Computed values

With DFT-r2SCAN, we obtain for Hf2CoIn (P4/mmm) (no spin) an electronic density of states near the Fermi level (within about 0.4 eV) of 1.001 states/eV per atom.